Relaxed structures from a DFT study of interstitial Cu at the As core of the 30° Shockley partial in AlAs (F-43m)

They can include metastable forms and reference structures, such as a clean host or a free molecule. Learned potentials proposed many of the starting structures, and made any amorphous part.

The host after the guest has left (288 Al and 288 As atoms), relaxed in r2SCAN:
576
Lattice="21.4726 -19.6914 0.9582 20.3661 19.6914 -0.876 0 0 16.0645" pbc="T T T"
Al 28.773 10.283 -0.362
Al 12.554 6.965 -0.269
As 12.533 9.437 -0.339
As 26.478 9.417 -0.266
As 17.236 6.139 -0.179
As 24.204 6.132 -0.174
Al 19.555 6.948 -0.162
Al 26.506 6.967 -0.245
As 19.521 9.404 -0.19
Al 14.866 10.236 -0.239
Al 21.839 10.219 -0.201
As 14.875 12.702 -0.231
As 21.828 12.67 -0.184
Al 17.21 13.507 -0.17
Al 24.143 13.491 -0.239
As 24.15 15.93 -0.182
As 21.965 2.848 -0.072
Al 17.302 3.68 -0.103
Al 24.263 3.679 -0.107
As 17.257 15.97 -0.091
Al 19.598 16.797 -0.082
Al 8.163 0.347 0.037
Al 15.116 0.413 0.024
As 12.815 -0.409 0.054
Al 22.086 0.392 0.052
As 24.592 -3.716 0.224
Al 12.933 -2.863 0.192
As 10.636 -3.689 0.283
Al 26.909 -2.887 0.253
As 29.339 -6.971 0.424
Al 10.687 -6.138 0.355
As 31.679 -3.616 0.385
Al 6.063 -2.868 0.433
Al 29.338 -9.456 0.501
As 8.382 -6.964 0.506
Al 31.664 -6.115 0.5
Al 34.043 -2.901 0.778
Al 4.074 0.356 0.864
As 41.235 -0.432 1.05
As 34.316 -0.428 1.097
Al 38.961 0.419 1.113
As 4.343 2.803 1.305
Al 34.615 3.797 1.424
Al 32.253 0.668 1.524
As 34.603 6.231 1.476
As 32.289 3.044 1.632
Al 6.715 3.57 1.594
As 6.711 6.062 1.562
Al 29.961 7.025 1.634
As 29.946 9.466 1.623
Al 11.355 10.254 1.648
Al 9.036 6.923 1.651
Al 25.313 10.235 1.748
As 11.478 2.856 1.805
Al 27.703 3.709 1.82
As 13.736 6.149 1.76
As 27.672 6.157 1.761
Al 16.06 6.957 1.817
Al 23.035 6.952 1.83
As 16.034 9.42 1.78
As 23.002 9.405 1.805
Al 18.361 10.228 1.817
As 18.364 12.689 1.837
As 25.293 12.682 1.76
Al 20.691 13.505 1.838
As 18.481 2.858 1.92
As 25.425 2.851 1.909
Al 13.795 3.683 1.854
Al 20.79 3.673 1.922
As 20.725 6.129 1.853
As 20.731 15.963 1.911
Al 23.063 16.791 1.867
As 16.3 -0.412 2.04
Al 11.61 0.402 2.043
Al 18.603 0.402 2.038
Al 25.572 0.399 2.042
As 9.309 -0.424 2.115
As 23.275 -0.437 2.068
As 30.192 -0.414 2.054
As 18.782 -16.813 2.198
Al 21.122 -16.001 2.19
As 14.105 -3.685 2.202
As 21.084 -3.704 2.188
Al 16.41 -2.867 2.164
Al 23.4 -2.895 2.208
As 21.169 -13.538 2.272
Al 16.558 -12.669 2.291
Al 23.509 -12.748 2.318
As 23.513 -10.279 2.327
As 16.541 -10.22 2.306
Al 18.861 -9.419 2.289
As 18.827 -6.964 2.256
As 25.827 -7.004 2.347
Al 21.147 -6.163 2.267
Al 14.166 -6.137 2.279
As 28.112 -3.695 2.303
Al 9.452 -2.871 2.287
Al 30.444 -2.882 2.347
Al 25.845 -9.479 2.412
Al 11.89 -9.403 2.383
As 11.858 -6.957 2.353
Al 28.147 -6.17 2.409
As 30.507 -10.285 2.533
As 32.835 -6.952 2.54
Al 7.209 -6.112 2.513
As 7.151 -3.655 2.506
Al 35.178 -6.171 2.727
As 35.221 -3.696 2.797
Al 37.581 -2.891 2.881
As 2.888 -0.442 2.886
Al 0.599 0.399 2.974
As 37.753 -0.424 3.089
Al 35.496 0.473 3.141
As 35.687 2.913 3.418
Al 33.447 7.034 3.502
As 31.131 6.228 3.628
Al 28.773 10.276 3.632
As 7.935 2.782 3.67
Al 31.094 3.802 3.661
As 10.226 6.116 3.686
Al 12.547 6.958 3.748
As 12.53 9.432 3.678
As 26.476 9.418 3.745
As 28.853 2.89 3.842
Al 10.258 3.643 3.779
As 17.237 6.137 3.837
As 24.202 6.131 3.838
Al 26.502 6.97 3.771
As 19.522 9.403 3.826
Al 14.861 10.24 3.777
Al 21.84 10.219 3.818
As 14.868 12.71 3.787
As 21.832 12.672 3.839
Al 17.206 13.512 3.845
Al 24.148 13.494 3.79
As 21.96 2.846 3.939
As 14.987 2.867 3.883
Al 17.303 3.678 3.913
Al 24.255 3.678 3.908
Al 19.555 6.946 3.855
As 24.159 15.936 3.859
As 17.25 15.976 3.926
Al 19.592 16.801 3.935
Al 15.122 0.41 4.029
Al 28.995 0.454 4.033
As 12.825 -0.416 4.05
As 19.784 -0.427 4.055
As 26.731 -0.437 4.08
Al 8.119 0.341 4.146
Al 22.084 0.39 4.051
As 22.268 -16.832 4.193
Al 17.655 -15.973 4.221
As 17.589 -3.691 4.178
As 24.586 -3.719 4.241
Al 12.93 -2.869 4.201
Al 19.9 -2.883 4.178
Al 24.627 -16.034 4.251
As 24.665 -13.565 4.337
As 17.689 -13.515 4.291
Al 20.018 -12.71 4.283
As 20.017 -10.25 4.299
Al 22.346 -9.454 4.326
Al 15.376 -9.406 4.316
As 15.339 -6.956 4.283
As 22.318 -6.99 4.287
Al 24.643 -6.186 4.335
Al 17.653 -6.146 4.256
As 10.634 -3.7 4.287
Al 26.902 -2.895 4.279
As 27.017 -10.305 4.444
As 13.059 -10.215 4.378
As 29.336 -6.973 4.444
Al 10.688 -6.147 4.364
As 31.678 -3.628 4.423
Al 27.011 -12.788 4.498
Al 29.338 -9.458 4.52
As 8.381 -6.969 4.492
Al 31.664 -6.127 4.524
Al 6.08 -2.857 4.624
Al 34.039 -2.893 4.805
As 41.219 -0.424 5.045
Al 4.021 0.385 4.952
As 34.285 -0.416 5.115
Al 38.927 0.419 5.119
As 6.179 -0.537 5.265
As 4.303 2.836 5.314
Al 34.605 3.793 5.462
As 34.597 6.229 5.498
Al 6.687 3.558 5.608
As 6.704 6.054 5.58
Al 29.956 7.018 5.646
As 29.948 9.452 5.614
Al 32.239 0.672 5.666
As 32.275 3.05 5.666
Al 9.029 6.915 5.668
Al 11.352 10.249 5.666
As 11.482 2.842 5.819
As 13.735 6.146 5.776
As 27.666 6.156 5.773
Al 23.036 6.943 5.848
Al 16.06 6.955 5.832
As 16.031 9.418 5.792
As 23.001 9.395 5.821
Al 18.358 10.225 5.831
Al 25.313 10.216 5.768
As 18.359 12.685 5.85
As 25.3 12.66 5.781
As 25.41 2.849 5.922
As 18.486 2.856 5.934
Al 13.795 3.683 5.869
Al 20.794 3.669 5.94
Al 27.687 3.711 5.852
As 20.726 6.125 5.868
Al 20.684 13.501 5.854
As 20.716 15.959 5.929
Al 23.04 16.792 5.888
As 16.316 -0.414 6.044
Al 18.616 0.4 6.048
As 9.426 -0.448 6.148
As 23.241 -0.444 6.077
As 30.165 -0.425 6.08
Al 11.696 0.389 6.074
Al 25.527 0.396 6.059
As 18.77 -16.816 6.22
Al 21.112 -16.004 6.208
As 14.115 -3.692 6.206
As 21.076 -3.71 6.202
Al 16.417 -2.869 6.174
Al 23.39 -2.9 6.224
As 21.163 -13.541 6.289
Al 16.554 -12.672 6.31
Al 23.501 -12.744 6.34
As 23.508 -10.277 6.347
As 16.536 -10.222 6.321
Al 18.858 -9.422 6.304
As 18.821 -6.967 6.271
Al 21.142 -6.169 6.283
Al 14.171 -6.143 6.289
As 28.103 -3.699 6.326
Al 9.495 -2.896 6.318
Al 25.841 -9.479 6.431
Al 11.892 -9.414 6.395
As 11.865 -6.969 6.358
As 25.822 -7.005 6.365
Al 28.142 -6.173 6.43
Al 30.434 -2.888 6.385
Al 7.249 -6.215 6.55
As 30.504 -10.292 6.551
As 32.833 -6.958 6.562
As 7.227 -3.788 6.571
Al 35.171 -6.16 6.746
As 35.204 -3.682 6.828
Al 37.565 -2.884 6.897
As 2.798 -0.435 6.931
Al 0.529 0.405 7.008
As 37.713 -0.416 7.1
Al 35.436 0.461 7.225
As 35.668 2.909 7.453
Al 33.436 7.03 7.528
As 31.117 6.236 7.642
Al 28.793 10.211 7.647
As 7.917 2.746 7.679
Al 31.084 3.808 7.706
As 10.218 6.097 7.699
As 12.526 9.423 7.695
Al 10.253 3.618 7.79
Al 12.541 6.948 7.764
Al 26.503 6.953 7.796
As 19.517 9.399 7.841
As 26.479 9.399 7.764
Al 14.857 10.232 7.79
Al 21.836 10.207 7.834
As 14.865 12.7 7.796
Al 24.137 13.461 7.803
As 14.998 2.868 7.895
As 28.841 2.884 7.852
Al 17.31 3.68 7.927
Al 24.26 3.67 7.934
As 17.238 6.137 7.851
As 24.201 6.122 7.857
Al 19.556 6.943 7.871
As 21.82 12.657 7.854
Al 17.2 13.505 7.859
As 24.125 15.903 7.874
As 17.239 15.967 7.933
Al 19.573 16.796 7.948
Al 15.176 0.413 8.048
Al 28.941 0.441 8.038
As 21.962 2.842 7.96
As 12.902 -0.426 8.069
As 19.782 -0.428 8.076
As 26.679 -0.439 8.079
Al 8.123 0.301 8.115
Al 22.082 0.387 8.077
As 22.25 -16.829 8.217
Al 17.633 -15.975 8.243
As 17.588 -3.692 8.195
Al 12.967 -2.88 8.218
Al 19.899 -2.885 8.195
Al 24.61 -16.031 8.273
As 17.682 -13.517 8.31
Al 20.011 -12.712 8.3
As 20.012 -10.252 8.315
Al 22.341 -9.457 8.347
Al 15.373 -9.407 8.334
As 15.338 -6.957 8.3
As 22.311 -6.993 8.306
Al 17.652 -6.147 8.273
As 10.682 -3.73 8.302
As 24.573 -3.724 8.257
Al 26.886 -2.892 8.299
As 24.658 -13.565 8.361
As 13.056 -10.217 8.396
Al 10.713 -6.175 8.38
Al 24.635 -6.189 8.353
As 31.68 -3.626 8.445
Al 27.006 -12.791 8.513
As 27.014 -10.308 8.461
Al 29.335 -9.458 8.535
As 8.428 -7.057 8.507
As 29.335 -6.976 8.461
Al 31.661 -6.119 8.541
Al 6.08 -3.04 8.632
Al 34.032 -2.824 8.838
Al 3.872 0.386 9.01
As 41.179 -0.431 9.062
Al 38.91 0.42 9.118
As 6.062 -0.641 9.24
As 34.162 -0.361 9.174
As 4.306 2.818 9.33
Al 34.547 3.781 9.493
As 34.591 6.224 9.52
Al 6.702 3.553 9.625
As 6.703 6.048 9.593
As 32.24 3.033 9.666
Al 9.03 6.914 9.68
Al 29.959 7.016 9.673
As 29.954 9.445 9.652
Al 11.351 10.251 9.681
As 11.494 2.845 9.829
As 13.738 6.147 9.79
As 27.672 6.142 9.797
Al 16.062 6.955 9.846
As 16.031 9.417 9.807
As 22.998 9.388 9.838
Al 18.356 10.223 9.847
Al 25.312 10.202 9.783
As 25.299 12.644 9.793
As 25.424 2.847 9.949
Al 13.806 3.684 9.879
Al 27.714 3.691 9.888
As 20.725 6.123 9.886
Al 23.036 6.938 9.866
As 18.352 12.682 9.866
Al 20.676 13.494 9.869
As 20.695 15.95 9.941
Al 23.012 16.786 9.903
As 30.066 -0.444 10.013
Al 11.738 0.394 10.049
As 18.487 2.856 9.952
Al 20.794 3.668 9.958
As 9.487 -0.47 10.075
As 16.328 -0.413 10.08
As 23.247 -0.443 10.105
Al 18.624 0.401 10.076
Al 25.539 0.393 10.089
As 18.762 -16.815 10.234
Al 21.1 -15.997 10.229
As 14.128 -3.692 10.236
As 21.073 -3.708 10.222
Al 16.427 -2.869 10.197
Al 23.387 -2.9 10.244
As 21.159 -13.537 10.307
Al 16.542 -12.672 10.329
As 16.533 -10.221 10.34
Al 18.854 -9.422 10.322
As 18.819 -6.966 10.289
Al 21.139 -6.167 10.302
Al 14.179 -6.144 10.313
As 28.085 -3.714 10.339
Al 9.529 -2.923 10.311
Al 32.192 0.68 10.324
Al 23.499 -12.752 10.367
As 23.506 -10.284 10.367
Al 25.837 -9.485 10.448
Al 11.895 -9.416 10.419
As 11.874 -6.971 10.387
As 25.814 -7.014 10.381
Al 28.132 -6.178 10.444
Al 30.399 -2.857 10.374
Al 7.272 -6.316 10.536
As 7.298 -3.913 10.527
As 30.503 -10.293 10.564
As 32.833 -6.957 10.575
Al 35.173 -6.165 10.753
As 35.219 -3.696 10.821
Al 37.572 -2.886 10.909
As 2.704 -0.443 10.984
Al 0.46 0.415 11.029
As 37.765 -0.428 11.105
Al 35.487 0.396 11.177
As 35.668 2.87 11.449
Al 33.436 7.044 11.543
As 7.971 2.79 11.691
Al 31.145 3.843 11.711
As 10.234 6.125 11.712
As 31.115 6.269 11.679
As 12.531 9.433 11.71
Al 28.794 10.216 11.682
As 6.127 -0.646 11.826
Al 10.288 3.657 11.801
Al 12.554 6.962 11.778
Al 26.507 6.955 11.809
As 26.48 9.4 11.783
Al 14.862 10.236 11.806
Al 21.839 10.213 11.848
As 14.866 12.702 11.811
Al 24.145 13.478 11.813
As 14.995 2.869 11.913
As 28.9 2.86 11.876
Al 17.309 3.68 11.944
Al 24.261 3.67 11.95
As 17.239 6.139 11.867
As 24.203 6.123 11.875
Al 19.557 6.946 11.887
As 19.52 9.402 11.857
As 21.828 12.665 11.865
Al 17.198 13.505 11.877
As 24.15 15.925 11.871
Al 8.329 0.361 12.049
As 21.963 2.844 11.979
As 17.234 15.966 11.954
Al 19.566 16.793 11.967
As 12.872 -0.419 12.093
As 19.785 -0.426 12.105
As 26.699 -0.436 12.12
Al 15.156 0.413 12.071
Al 22.087 0.389 12.102
Al 28.99 0.389 12.058
As 22.247 -16.828 12.232
As 17.591 -3.688 12.221
Al 12.964 -2.873 12.237
Al 19.901 -2.882 12.217
Al 24.624 -16.064 12.306
Al 17.616 -15.981 12.252
As 17.68 -13.52 12.323
Al 20.007 -12.711 12.317
As 20.011 -10.251 12.332
As 15.341 -6.951 12.326
As 22.312 -6.992 12.323
Al 17.655 -6.143 12.294
As 10.679 -3.719 12.327
As 24.574 -3.724 12.275
Al 26.886 -2.889 12.312
As 24.663 -13.589 12.382
As 13.06 -10.205 12.422
Al 22.34 -9.456 12.364
Al 15.376 -9.401 12.354
Al 10.709 -6.168 12.4
Al 24.636 -6.188 12.369
As 31.692 -3.601 12.436
Al 27.009 -12.797 12.532
As 27.017 -10.311 12.475
Al 29.337 -9.456 12.55
As 8.425 -7.05 12.546
As 29.341 -6.971 12.473
Al 31.664 -6.1 12.548
Al 6.114 -3.033 12.479
Al 34.071 -2.863 12.834
Al 4.077 0.316 12.949
Al 32.278 0.679 12.926
As 41.15 -0.435 13.091
Al 38.893 0.422 13.147
As 34.412 -0.442 13.224
As 4.365 2.769 13.343
Al 34.583 3.789 13.474
As 34.606 6.229 13.526
Al 6.733 3.556 13.648
As 6.714 6.051 13.607
As 32.299 3.009 13.685
Al 9.037 6.921 13.697
Al 29.958 7.033 13.702
As 29.948 9.467 13.697
Al 11.353 10.256 13.695
As 11.49 2.857 13.848
As 27.674 6.148 13.813
As 13.74 6.151 13.807
As 16.033 9.42 13.824
Al 25.314 10.22 13.796
As 25.302 12.665 13.805
Al 13.804 3.687 13.898
Al 27.72 3.694 13.862
As 20.726 6.127 13.902
Al 23.037 6.946 13.88
Al 16.063 6.958 13.863
As 23.002 9.398 13.853
Al 18.359 10.225 13.863
As 18.359 12.685 13.881
Al 20.683 13.501 13.882
As 20.714 15.957 13.948
Al 23.036 16.802 13.911
As 18.484 2.858 13.97
As 25.431 2.85 13.963
Al 20.793 3.671 13.974
As 9.403 -0.44 14.127
As 16.308 -0.41 14.103
As 23.257 -0.439 14.13
As 30.301 -0.363 14.063
Al 11.678 0.402 14.069
Al 18.611 0.403 14.096
Al 25.549 0.396 14.108
As 18.762 -16.812 14.243
Al 21.101 -15.995 14.244
As 21.078 -3.705 14.241
Al 16.418 -2.866 14.218
As 21.161 -13.535 14.321
Al 16.553 -12.667 14.341
Al 18.859 -9.418 14.339
As 18.824 -6.963 14.308
Al 21.144 -6.163 14.318
Al 14.172 -6.136 14.333
As 14.115 -3.684 14.261
As 28.12 -3.688 14.345
Al 9.496 -2.895 14.315
Al 23.393 -2.897 14.261
Al 23.504 -12.751 14.379
As 23.512 -10.281 14.38
As 16.54 -10.217 14.357
Al 11.891 -9.402 14.44
As 11.864 -6.957 14.414
As 25.828 -7.003 14.395
Al 30.438 -2.812 14.37
Al 25.844 -9.478 14.461
Al 7.25 -6.213 14.537
Al 28.148 -6.16 14.454
As 7.233 -3.784 14.51
As 30.506 -10.287 14.58
As 32.833 -6.951 14.586
Al 35.179 -6.177 14.776
As 35.226 -3.711 14.848
Al 37.578 -2.889 14.936
As 2.766 -0.43 14.919
Al 0.505 0.408 15.004
As 37.788 -0.429 15.168
Al 35.537 0.459 15.203
As 35.694 2.909 15.459
Al 33.445 7.037 15.545
As 7.966 2.797 15.719
Al 31.123 3.796 15.672
As 10.234 6.129 15.731
As 31.133 6.229 15.686
As 5.985 -0.567 15.8
Al 10.277 3.659 15.824
As 14.987 2.87 15.932
As 28.875 2.889 15.887
Al 29.044 0.446 16.011
As 19.784 -0.424 16.118
As 26.762 -0.429 16.121
As 22.262 -16.831 16.236
As 17.589 -3.689 16.236
Al 19.9 -2.881 16.232
Al 24.644 -16.077 16.303
Al 17.648 -15.97 16.27
As 17.691 -13.512 16.339
Al 20.017 -12.707 16.334
As 20.019 -10.246 16.348
As 15.34 -6.952 16.34
As 22.321 -6.986 16.336
Al 17.654 -6.144 16.309
As 24.67 -13.596 16.384
As 13.06 -10.211 16.434
Al 15.376 -9.403 16.368
Al 22.347 -9.45 16.376
Al 24.646 -6.182 16.382
Al 27.012 -12.795 16.543
As 27.018 -10.31 16.49
